Computed values

MgNiTiO(PO4)2 in Pnma; r2SCAN+U (remark: the magnetic order is undecided); net moment 0.14 μB/atom
CaBe2Ge2 in P4/nmm, (201) surface; r2SCAN; surface energy 0.98 J/m2